First-principles data

Within r2SCAN meta-GGA, the (001) surface of Lu3Cu4Si4 (space group Immm) (ending in Lu over 2 Cu) is found to have a WF of 2.94 eV.
The (101̄0) surface plane of Al₃PdLa₃Ge₂ (space group P6̄2m, #189) (terminated by La over Ge) was studied in r2SCAN meta-GGA, where its WF equals 2.46 eV.
The (011) surface plane of CoYbC₂ (space group Amm2, #38) (terminated by Co over C) was studied in r2SCAN meta-GGA, where its WF equals 3.51 eV.
The (100) surface plane of Ir₄MgCa₂Ge₃ (space group P4̄m2, #115) (terminated by CaMgIr₂Ge over CaIr₂Ge₂) was studied in r2SCAN meta-GGA, where its WF equals 3.78 eV.
Within r2SCAN meta-GGA, the (001) surface plane of Al₄Cu₃Co (space group P4/mmm, #123) (terminated by Cu over Al, Cu, Al and Co) is found to have a WF of 4.08 eV.
Within r2SCAN+rVV10, the (001) surface plane of La₂PS (space group P4/mmm, #123) (terminated by LaS over LaP) is found to have a WF of 2.14 eV.
The (111) surface plane of Heusler AlNbRu₂ (terminated by Ru over Nb) was studied in r2SCAN meta-GGA, where its WF equals 4.44 eV.
The (01-12) surface of Ba6Os2ON6 (space group R-3) (ending in half a plane of Ba over O) was studied in r2SCAN meta-GGA, where its WF equals 2.47 eV.
The (101) surface plane of PtMgLaGe₂ (space group I4̄m2, #119) (terminated by a half layer of La over Pt) was studied in r2SCAN meta-GGA, where its WF equals 2.81 eV.
Within r2SCAN meta-GGA, the (001) surface plane of Ga₃Rh₄Ti (space group P4/mmm, #123) (terminated by a half layer of Ga over 2 Rh) is found to have a WF of 4.24 eV.
Within r2SCAN meta-GGA, the (100) surface plane of cubic Laves phase Pd₂Sr (terminated by Sr over 2 Pd) is found to have a WF of 2.42 eV.
Within r2SCAN meta-GGA, the (100) surface of La2Pd2AsPO2 (space group P4mm) (ending in LaPdAsO over LaPdPO) is found to have a WF of 3.64 eV.